{"compound": "tetragonal Mg-Pt-Al compound MgPt₂Al", "space_group": "I4/mmm", "system": "using the MgPt₂In cell parameters", "method": "r2SCAN+SOC", "density of states N(E) averaged over approximately E_F ± 0.2 eV [states/eV per atom]": 0.231, "⟨v_F⟩ [10⁵ m/s]": 10.34}
{"compound": "monoclinic hafnium tin selenide HfSnSe₄", "space_group": "P2/m", "method": "vdW-DF2", "density of states N(E) averaged over approximately E_F ± 0.2 eV [states/eV per atom]": 0.359}